DFT results

| formula | space group | case | functional | remark | result |
|---|---|---|---|---|---|
| alpha-quartz SiO2 | P3221 | Ga on Si's site next to interstitial Cu, charge +1, spin 1/2, about C1 symmetry, nucleus: Ga with 4 O at 1.74 to 1.91 Å, part of the defect, 2.8 Å from the atom with the most spin | DD-PBE0 on HSE06 geometries | the sign means little, as η is near 1 | nuclear quadrupole coupling constant (NQCC) of gallium-69 50.2 MHz |
| an intermediate of the gas-phase protolysis Ir(hfac)(CO)2 + N2H4 → Ir(NH2NH)(CO)2 + Hhfac | - | singlet, whose only reacting bonds are the old H-N and the new Ir-N; Hhfac: hexafluoroacetylacetone (enol), hfac: hexafluoroacetylacetonate | r2SCAN-D4//ωB97X-D3(BJ) | not checked against measurements | H_rel (298 K, separated reactants as zero) 16.4 kJ/mol |
| amorphous In-Ga-Zn oxide (In:Ga:Zn = 10:1:1) | - | O atom (bonded to 3 In; 3.03 Å from the defect) at an O vacancy with one H 3.6 Å away (charge -1; as H on metal; the missing O was bonded to 3 In and 1 Zn; the metals nearest to the vacant site are In at 1.7 Å, In at 2.0 Å, In at 2.3 Å, In at 3.5 Å and In at 3.9 Å) | LAK on r2SCAN geometries | such values missed their lab check; a learned potential made the glass; it may ionize in a larger cell; metals trap two of the electrons, and in HSE06 such forms are almost never as stable as charge +1 | ¹⁷O QCC (C_Q) 2.59 MHz |
| tetragonal MgZnSe2 | P-4m2, No. 115 | substitutional Al impurity at the Mg site (AlMg), ordered alloy, chemical potentials referenced to the elemental phases | DFT-HSE06 | not checked against measurements | formation energy for EF in the middle of the band gap 0.50 eV; most stable charge state with the Fermi level at midgap 1 e; E_f(q = +1, EF = E_VBM) -0.97 eV |
| lone Mo atom adsorbed on Al(111) with both in-plane lattice constants expanded by 1.5% | - | - | transition-state theory on r2SCAN+rVV10 | not checked against measurements; a lower route may have been missed; functionals disagree on its spin; the prefactor is assumed, and may be tenfold off | adatom-surface atom exchange rate per path at 25 °C 3.9e+08 s⁻¹; adatom-surface atom exchange rate per path at 100 °C 2.4e+09 s⁻¹; adatom-surface atom exchange rate per path at 250 °C 1.9e+10 s⁻¹; adatom-surface atom exchange rate per path at 400 °C 6.2e+10 s⁻¹ |
| substrate-free Hf0.5Zr0.5O2 film 6 cation layers thick, cut parallel to the (-111) plane of the monoclinic P21/c crystal | - | Hf and Zr in alternate planes, 2×1 cell, bare, doped with 2 Y for Hf and 1 O vacancy per 88 Å² cell, dopants in the second cation layer | one-shot HSE06 on r2SCAN+rVV10 orbitals and geometries | the same calculation in r2SCAN+rVV10 missed its lab check; includes a move of the O vacancy to the surface | segregation energy relative to the middle of the film (negative = favorable) -0.268 eV per Y |
| N vacancy near the interface of SiO2 on Si3N4 (model 2) | - | interface 2, depth 0.4 Å into a-SiO2, 3 silicon neighbors | HISS | one site in one model; a metastable level in HSE06; the defect moves or rebonds away from this site; the same calculation in HSE06 missed its lab check | ε(0/-1) − E_VBM, a-Si3N4 2.57 eV |
| V_O containing one H in amorphous In_3Si_1Zn_2O_x | - | averaged over sites | HISS | a learned potential made the glass; not checked against measurements | smallest single-jump barrier for metal-bonded H to form a hydroxyl group, charge state +1 1.34 eV; lowest Em for one H jump from metal to metal, charge +1 1.48 eV |
| WCl6 adsorbed on Si-terminated tetragonal WSi2(112) precovered with 3.2 N(CH3)2 per nm² | - | 1.24 nm² cell | optB88-vdW//rev-vdW-DF2 | the same calculation in rev-vdW-DF2 missed its lab check on clean surfaces; it may split as it lands | binding energy to the surface (negative if bound) -2.40 eV |
| initially bare tetragonal SrTiO3(001), SrO-ended, after replacing 7.4 O per nm² by S | - | in-plane supercell area: 1.21 nm2 | r2SCAN+rVV10 | a rebuilt layer, which a real surface needn't reach | initial-state mean Bader charge of the surface titanium atoms that go on to bond 1 added S 2.32 e; average Bader charge on surface Ti atoms with 1 added S, after surface modification 2.23 e; mean Ti–O back-bond length before modification, for back bonds that stay intact, surface Ti bonded to 1 of the added S 1.958 Å; post-modification average Ti–O back-bond distance (unbroken bonds) at surface Ti sites with 1 added S 1.951 Å |
| glassy In2O3 | - | O atom (bonded to 4 In; 2.49 Å from the defect) at interstitial H (charge -1; as a hydroxyl; nearest metals In at 2.5 Å, In at 2.6 Å, In at 2.7 Å, In at 2.9 Å and In at 3.0 Å) | DFT-r2SCAN | such values missed their lab check; a learned potential made the glass; it may ionize in a larger cell; metals trap two of the electrons, and in HSE06 such forms are almost never as stable as charge +1 | ¹⁷O QCC (C_Q) 2.42 MHz; electric-field-gradient (EFG) asymmetry η 0.48 |
| decomposition of adsorbed HCOOH to adsorbed HCO and adsorbed OH on Mo(321) with 10.8 preadsorbed F atoms per nm² | - | periodic surface cell of 1.11 square nanometres | harmonic transition-state theory on rev-vdW-DF2 | this method missed its lab check on clean surfaces' barriers; any barrier to entering the layer is left out | log10 of the reactive sticking probability at 300 °C, assuming no blocking by the layer -3.1 |
| cubic AlAs | F-43m, No. 216 | As PKA, primary knock-on atom with 4 bonds to Al, directed along [1 0.08 0.09], 55° from head-on with a bonded neighbor, aimed 1.5 Å wide of the Al atom 4.5 Å ahead, 144-atom system at 0 K | r2SCAN molecular dynamics | - | maximum kinetic energy of any atom other than the PKA at a recoil energy of 6.91 eV 0.8 eV; maximum kinetic energy of any atom other than the PKA at a recoil energy of 8.29 eV 1.6 eV; maximum kinetic energy of any atom other than the PKA at a recoil energy of 9.95 eV 1.1 eV; maximum kinetic energy of any atom other than the PKA at a recoil energy of 11.9 eV 0.9 eV; maximum kinetic energy of any atom other than the PKA at a recoil energy of 13.1 eV 0.9 eV; maximum kinetic energy of any atom other than the PKA at a recoil energy of 14.3 eV 0.7 eV |
| supported In_3 cluster on NH2- and NH-covered β-Si3N4(10-10) (4.5 and 4.5 per nm², respectively) | - | no chemical reaction with the support | r2SCAN+rVV10 | this method missed its lab check; may include a change of the surface itself; the flat form isn't level | energy of the heaped or upright form relative to the flat-lying form 0.19 eV |
| zircon-type HfSiO4 | - | substitutional Mn impurity at the Hf site (MnHf), charge -1, spin 2, about C2v symmetry, nucleus: Mn with 6 O at 1.97 to 2.22 Å, part of the defect and with the most spin | DD-PBE0 on HSE06 geometries | transition-metal guests' couplings missed their lab check; the orbital term is left out, and may be large | isotropic part of the manganese-55 hyperfine interaction -157 MHz; uniaxial hyperfine parameter b of manganese-55 (defined by A∥ = a + 2b) -31.5 MHz |
| hydroxylated anatase TiO2(001) surface (4.7 terminal OH/nm²) | - | surface O atom (bonded to H and Ti, and to Ti of the adsorbate; donating an H bond to O; 0.3 Å below the adsorbate-free surface's top heavy atom) beside the adsorbed product of the step O-TiF3* + H2O → O-TiF2(OH)* + HF (earlier: TiF4 binds at O-H and loses F as HF), areal coverage of 0.78 per square nanometer | r2SCAN on r2SCAN+rVV10 geometries | the real surface's full reconstruction is left out; the product may have lower forms | Bader effective charge of oxygen in the ground state -1.28 e; q_Bader(O) with the core hole (hole charge included) -0.82 e |
| Si-N bond breaking in silicon nitride (modeled by the cluster Si(NH2)2(OH)-N(SiH3)2) by an aqueous etchant of HF plus HCl | - | 3 additional explicit water molecules, 1 M preassociated etchant, associative pathway | ωB97M-V/SMD//B3LYP-D4 | this method missed its lab check; in ωB97M-V/SMD it lies below a neighboring minimum, so is no barrier from that side | free energy of the hydrogen-transfer transition state TS2 with respect to the isolated reactants at 25 °C -45.1 kJ/mol; ΔG‡ of TS4 (H transfer) measured from the separated reactants at 25 °C -79.0 kJ/mol |
| amorphous In-Ga oxide (In:Ga = 1:1) | - | O atom (bonded to 2 In and 1 Ga at 1.88 to 2.15 Å), defect-free, quenched sample 6 | DFT-r2SCAN | such values missed their lab check; a learned potential made the glass | ¹⁷O QCC (C_Q) 4.47 MHz; electric-field-gradient (EFG) asymmetry η 0.64 |
| Si vacancy with added 3 H near the interface of HfO2/SiO2 on Si(001) | - | 3.0 Å beneath the top (001) surface of Si in contact with SiO2, interface 1 | DFT-HSE06 | one site in one model; not checked against measurements | binding energy vs. 3 free H atoms (bound if > 0), Fermi energy at the conduction-band minimum of Si 8.79 eV |
| Au_6 on F-terminated TiN(111), F filling every site of the next N layer | - | putative global minimum, unreacted with the surface | DFT-PBEsol | the same calculation in r2SCAN+rVV10 missed its lab check; a larger cell may hold a lower, longer shape; rests on an intact structure that is metastable against reacting with the surface; an idealized termination | fragmentation energy into adsorbed clusters of 4 and 2 atoms 3.23 eV; fragmentation energy into adsorbed clusters of 3 and 3 atoms 4.18 eV |
| wurtzite GaN | P6_3mc, No. 186 | Cd–vacancy complex (CdGa–VGa), total spin moment of 2 μB in the 0 charge state and 3 μB in the -1 charge state, with a metastable structure in the 0 charge state | DFT-r2SCAN | the same atoms are lower as another defect; may be a broken-symmetry spin state; the spin is unsure; such values missed their lab check | 0 K emission peak width (FWHM) for capture of a CBM electron by the 0 charge state 0.31 eV |
| solution-phase equilibrium C2H4NO2⁻ + [Al(C2H4NO2)(H2O)4]²⁺ ⇌ [Al(C2H4NO2)2(H2O)2]⁺ + 2 H2O (solvent: water) | - | ligand, in any protonation state: glycinate | PBE0-D3(BJ)/SMD//B3LYP-D4 with 12 explicit outer waters | the same calculation in ωB97M-V/SMD missed its lab check; the method's mean absolute error on like measurements is 3.3 log units | log10 K_assoc at T = 25 °C 7.8 |
| diamond cubic Si | - | Al–B complex (AlSi–BSi), total magnetic moment 1 μB for q = -1 and 0 μB for q = -2 | HISS | the pair isn't bound at some charges; this method missed its lab check | (2-/-) defect level above the top of the valence band 0.65 eV; (2-/-) defect level below the bottom of the conduction band 0.77 eV |
| a-Al2O3 with OH coverage of 7.2 nm⁻² | - | N atom (in C16H41HfN4; bonded to H, 2 C and Hf) of reacted Hf(NEt2)4 (turned into C16H41HfN4 (with H from the slab, on O)), areal coverage of 0.45 per square nanometer | PBEsol ΔSCF on r2SCAN+rVV10 geometries | not checked against measurements; one small patch, and a learned potential made the glass; the surface is metastable, as it has a lower form; other products may be lower | core-level N 1s binding-energy shift relative to N bonded to 2 C and Hf in gaseous Hf(NEt2)4 1.54 eV |